Calculated properties

Compound & Case & Method & Remark & Energy of the transition state less that on the clean surface, both relative to the gas [eV] \\
\hline
the reaction BH3* + Cl* → BH2* + HCl* on Rh(111) precovered with 4.0 Cl per nm² & 1.01 nm² cell & r²SCAN+rVV10//rev-vdW-DF2 & the same calculation in rev-vdW-DF2 missed its lab check on clean surfaces' barriers; only an estimate, as no saddle converged; the slab's lower magnetic state isn't used; the clean surface's value is doubtful & 0.12 \\
reaction Al(CH3)3* → Al(CH3)2* + CH3* on Al-terminated θ-CuAl2(001) precovered with 1.6 hfac per nm² & 1.83 nm² cell, hfac: hexafluoroacetylacetonate & rev-vdW-DF2 & this method missed its lab check on clean surfaces' barriers; the barrier may be far too high, as the path may not begin at the reactant's lowest pose; the surface itself rearranges; the layer rearranges into a higher form than its reference, and a lower one may exist; the clean surface's cell may differ in width & 0.20 \\
reaction N2H4* → 2 NH2* on Ir(111) precovered with 1.9 (MeCp) per nm² & 1.61 nm² cell & r²SCAN+rVV10//rev-vdW-DF2 & the same calculation in rev-vdW-DF2 missed its lab check on clean surfaces' barriers; the clean surface's cell may differ in width & 0.57 \\
elementary step HCOOH* → CHOH* + O* over Ru(0001) in the presence of 1.3 adsorbed PhEt molecules per nm² & 1.59 nm² cell, PhEt: ethylbenzene & optB88-vdW//rev-vdW-DF2 & the same calculation in rev-vdW-DF2 missed its lab check on clean surfaces' barriers; the clean surface's cell may differ in width & -0.01 \\
surface reaction NH₃_ads → NH₂_ads + H_ads on Mo(110) with 4.5 × 10¹⁴ cm⁻² of preadsorbed N(CH₃)₂ & 1.12 nm² cell & optB88-vdW//rev-vdW-DF2 & the same calculation in rev-vdW-DF2 missed its lab check on clean surfaces' barriers; the barrier may be too high, as the path starts above the reactants' lowest state; the layer rearranges into a higher form than its reference, and a lower one may exist & 0.50 \\
SiH₂Cl₂(ads) → SiH₂Cl(ads) + Cl(ads) on TiSi₂(111) (C54 phase, Si termination, Si precoverage 8.8 nm⁻²) & 1.36 nm² cell & RPBE//rev-vdW-DF2 & it binds differently on the clean surface; the clean surface's value is doubtful & 0.73 \\
reaction AlH3(N(CH3)3)* → AlH3* + N(CH3)3* on Al/Sc-terminated Al3Sc(111) precovered with 10.3 Sc per nm² & 1.16 nm² cell & optB88-vdW//rev-vdW-DF2 & the same calculation in rev-vdW-DF2 missed its lab check on clean surfaces' barriers; the clean surface's value is doubtful; further bonds break past the saddle & -1.31 \\
reaction Ni(iPr-amd)2* → Ni(CH3CH(CH3)NC(CH3)NC(CH3)CH3)(iPr-amd)* + H* on Al/Ni-terminated NiAl(110) precovered with 2.4 CH3 per nm² & 1.64 nm² cell, iPr-amd: N,N'-diisopropylacetamidinate & r²SCAN+rVV10//rev-vdW-DF2 & the same calculation in rev-vdW-DF2 missed its lab check on clean surfaces' barriers; the surface itself rearranges; the clean surface was searched harder than the layer & 0.04 \\
splitting of surface-bound SiH₂Cl₂ into surface-bound SiHCl₂ and H on the Ni/Si-terminated (111) face of NiSi already carrying 2.6 adsorbed silicon atoms per square nanometer & 1.16 nm² cell & RPBE//rev-vdW-DF2 & it binds differently on the clean surface & 0.22 \\